Cu13 Zn3 in P6̄m2, No. 187, Li_Zn defect (site 1 of 2), 1 out of 9 by r2SCAN → density of states N(E) averaged over approximately E_F ± 0.4 eV 0.276 states/eV per atom
F1 N2 Sr2 in C2/c, No. 15 by SG4 (remark: doubtful: it includes the strain energy of another functional's geometry) → enthalpy of formation -1.50 eV/atom
Cd4SnS4Se in R3m by r2SCAN → enthalpy of formation -0.66 eV/atom
Hf1 In1 Pd2, film, in (110) orientation,, approximately 10 Å thick, with Mg on the outermost In sites by PBEsol → density of states N(E) averaged over approximately E_F ± 0.2 eV 0.596 states/eV per atom
Ba1 Fe3 O9 Sr2 in P3̄m1, No. 164 by r2SCAN+rVV10 (remark: doubtful: it includes the strain energy of another functional's geometry) → enthalpy of formation -2.32 eV/atom
Al3 In4 Sb7 in Cm, No. 8, V_Sb[0] defect (site 3 of 7), 42-atom cell, chemical potentials of the pure elements by LDA (remark: doubtful: it includes the strain energy of another functional's geometry) → formation energy 3.32 eV
TbTi2Ga4 in I4/mmm, (101) surface, 8.4 Å film by r2SCAN (remark: doubtful: the cell isn't fully relaxed) → computed VBM–CBM gap 0.00 eV
In2 Mg1 in C2/c, No. 15, Cd_Mg defect, 1 out of 8 by PBEsol → cell length a 6.421 Å, lattice parameter b 6.411 Å, c lattice constant 14.09 Å, average distance from the impurity site to the 12 nearest atoms 3.214 Å, per-atom volume change ΔV/V_0 0.229 %
Ga4 Ir3 Pt1 in P4/mmm, No. 123, Ga_Pt[0] defect, 32-site supercell by r2SCAN → density of states N(E) averaged over approximately E_F ± 0.4 eV 0.305 states/eV per atom
Ga2 Mo1 Ni9 in P4/mmm, No. 123, V_Ga[0] defect, 48-site supercell by rev-vdW-DF2 → density of states N(E) averaged over approximately E_F ± 0.4 eV 0.874 states/eV per atom
Cu1 Mg5 Rh6 in C2/m, No. 12, Pd_Rh defect (next to 2 Cu, 6 Mg and 6 Rh), 1 out of 12 by r2SCAN+rVV10 → density of states N(E) averaged over approximately E_F ± 0.4 eV 0.727 states/eV per atom
Hf2 Mn1 O3 in P6̄2c, No. 190 by SOGGA11 → enthalpy of formation -1.92 eV/atom
Al3 Cu1 Ru1 in I4mm, No. 107 by BLYP → density of states N(E) averaged over approximately E_F ± 0.2 eV 0.250 states/eV per atom
ordered Hf₀.₅Ti₁.₅AlC in P3m1, No. 156, V_Ti[0] defect (site 1 of 3), 32-site supercell by r2SCAN → density of states N(E) averaged over approximately E_F ± 0.4 eV 0.509 states/eV per atom
Cu1 Mo1 Ni2 in P4/mmm, No. 123, Al_Ni defect, 1 out of 16 by r2SCAN+rVV10 → density of states N(E) averaged over approximately E_F ± 0.4 eV 0.689 states/eV per atom
Ba2Pb4HfO8 in I4/mmm by PBEsol (remark: doubtful: the cell and its end members may not have kept one structure) → excess enthalpy over a mechanical mixture of Fm3̄m Ba₆HfO₈ and Fm3̄m Pb₆HfO₈ -17.90 meV per atom
MgZn2Te3 in I-4m2, (100) surface, 4.4 Å film by HISS → computed VBM–CBM gap 3.53 eV
As1 Ga6 N4 P1 in P3m1, No. 156, V_N[0] defect (site 2 of 4), 36-atom cell, chemical potentials of the pure elements by LDA (remark: doubtful: it includes the strain energy of another functional's geometry) → formation energy 4.03 eV
Sn5As4P in I4/mmm by r2SCAN-L (remark: doubtful) → density of states N(E) averaged over approximately E_F ± 0.2 eV 0.418 states/eV per atom
Bi1 Sb1 Te3 in Pmn2₁, No. 31, Sn_Bi defect (6-fold site), 1 out of 8 by HSE06+D3(BJ) → computed largest gap near E_F 0.662 eV, computed energy gap between occupied and unoccupied states 0.000 eV
Fe1 Ge1 Mn1(010) surface in Pmmn, No. 59, 3.8 Å thick film by mBEEF → net magnetization 2.22 Bohr magnetons per atom
Cd2Zn2S3Se in Amm2 by HSE06 → computed largest gap near E_F 2.101 eV, computed energy gap between occupied and unoccupied states 2.101 eV
C1 Si5 Sn2 in I4̄, No. 82 by PBEsol → bulk modulus B 93 GPa
SrMgZn2F8 in Cmmm, (010) surface, 10.6 Å film by PBEsol → ionization potential (IP) 7.43 eV